Calculated properties

Compound  Symmetry  System  Method  Remark  Result  experiment
AgSbCl  P-3m1  -  hybrid DFT (HSE06)  -  computed band gap 0.90 eV  -
Li₂Co(SO₄)F₂  P-1  -  DFT (r2SCAN)  -  formation energy per atom -2.10 eV per atom  -
ZnP2O6  I4122  -  DFT-PBE  -  formation energy per atom -1.97 eV per atom  ZnP2O6 (phase not stated): formation enthalpy = -497.9 kcal/mol (single crystal, 298.15 K)
Li₂CoF₄ (lithium cobalt fluoride)  P1  -  DFT (r2SCAN)  -  ρ 3.43 g/cm^3; E_hull (compound itself excluded from the hull) 43 meV per atom; cohesion energy 4.36 eV per atom  -
FeCr(BO3)2  R-3  -  r2SCAN+U  -  K0 205 GPa  -
Mg3Nb4O13  P-1  no spin  DFT (r2SCAN)  -  ρ 4.06 g/cm^3; cohesion energy 6.25 eV per atom  -
CuFeF₄ (copper iron fluoride)  Pc  -  r2SCAN+U  -  computed smallest direct band-gap energy Eg,dir 0.40 eV  -
HfB (hafnium boride)  Cmcm  -  DFT-PBE  -  ρ 12.08 g/cm^3; E_hull (compound itself excluded from the hull) 44 meV per atom; cohesion energy 7.04 eV per atom; density of states at the Fermi level 0.48 per eV per atom  HfB (cubic, Fm-3m): density = 12.8 g/cm³ (theoretical density)
Rb2MnF6  Fm-3m  -  r2SCAN+U+rVV10  the magnetic order is undecided  largest local moment 2.50 μB; Js 0.24 T; energy by which FM order is favored over the best competing order 0.0 meV per magnetic atom  -
Mn-Zr-Sn compound Mn₂ZrSn  Fm-3m  double counting: fixed, kelvin: 600  PBEsol+DMFT at 600 K with a fixed double counting  -  smaller of the magnetic-ion shares of the valence and conduction band edge states in DMFT, taken as 0 when no gap exists or a wide band sets it 0.0 %  -
NaAg(NO₂)₂  Cm  gap: HSE06, wavelength: 589, thickness: 500  r2SCAN with independent particles and HSE06's gap, where absorption reaches 1 per μm  by direct transitions alone, 0.03 eV above the indirect gap  absorption onset (α = 1 μm⁻¹) 3.48 eV  -
Gd3Os  Pnma  -  DFT (r2SCAN)  -  ρ 10.04 g/cm^3; density of states at the Fermi level 0.67 per eV per atom  -
Na2GeO2Te  P21  -  DFT (r2SCAN)  -  ρ 3.55 g/cm^3; E_hull (compound itself excluded from the hull) 56 meV per atom; cohesion energy 3.80 eV per atom  -
ScHSe  P-6m2  -  r2SCAN+rVV10  -  net magnetic moment μ 0.00 μ_B/atom  -
TlBa2BiTe4  C2/m  -  DFT (r2SCAN)  -  formation energy per atom -1.16 eV per atom  -
Pt-Sn compound Pt₅Sn  P-3m1  -  DFT-PBE  -  ρ 18.49 g/cm^3; cohesion energy 5.36 eV per atom; density of states at the Fermi level 1.09 per eV per atom  -